Q: What does DFT (PBEsol) give for CrB-type scandium monosilicide(100) surface (thickness t = 7.9 Å)?
A: The calculated band gap is 0.00 eV.
In the lab, bulk ScSi (Cmcm) shows a band gap of 0 eV (metallic, no gap).

Task: estimate the DFT-LDA result for the neutral point defect Mo(Te) (next to 3 Mo) in WMo3S4Te4 (Pmm2, #25) (vs. pure elements, 24 atoms/cell) (remark: doubtful: it includes the strain energy of another functional's geometry).
Answer: formation energy 5.00 eV

Q: What does HSEsol give for a neutral In vacancy (site 1 of 2) in ScInN2 (Pmmm) (24-atom cell) (remark: doubtful: the moment doesn't fit the electron count, so bands are partly filled on this k-mesh)?
A: The calculated max. energy gap near EF is 1.295 eV, the calculated gap between the highest occupied and lowest unoccupied levels is 0.000 eV, the total spin moment per cell is 2.5 μ_B and the largest local magnetic moment (spin contribution) is 0.529 μ_B.

Q: What does DFT (r2SCAN) give for the point defect Au(Ag) (site 1 of 2) in Ag2CuAsS4 (I-4, #82) (1 in every 8 substituted)?
A: The a is 5.692 Å, the lattice parameter c is 10.34 Å, the ⟨d⟩ from the doped site to its 4 NNs is 2.499 Å and the relative change in volume per atom is -0.232 %.

Q: What does DFT (r2SCAN) give for the point defect I(Se) (site 2 of 7) in V2Pt2SSe7 (Pm, #6) (1 in every 14 substituted)?
A: The spin polarization near EF is 55.97 %, the total spin moment per cell is 4.998 μ_B and the largest local magnetic moment (spin contribution) is 1.466 μ_B.

Task: estimate the r2SCAN+rVV10 result for Al substituting for Fe in WFe2Ni (P4/mmm) (1 in 16).
Answer: density of states within about 0.4 eV of the Fermi energy 0.725 states/eV per atom, spin polarization near EF 10.23 %, total spin moment per cell 15.16 μ_B and largest local magnetic moment (spin contribution) 2.215 μ_B

Task: estimate the DFT (r2SCAN) result for Ti substituting for Ge in GeBi4Te7 (P-3m1) (1 in 4) (remark: doubtful: the moment doesn't fit the electron count, so bands are partly filled on this k-mesh).
Answer: calculated max. energy gap near EF 0.409 eV and calculated gap between the highest occupied and lowest unoccupied levels 0.000 eV
Experimentally, undoped GeBi4Te7 (P-3m1) has a band gap of 0.21 eV (electrical resistivity).

Q: What does PBEsol+SOC give for the point defect Co(V) in β-zinc pyrovanadate (x_Co = 16.7%)?
A: The total spin moment per cell is 3.973 μ_B, the largest local magnetic moment (spin contribution) is 2.292 μ_B and the largest magnitude of the atomic orbital moment μL is 0.034 μ_B.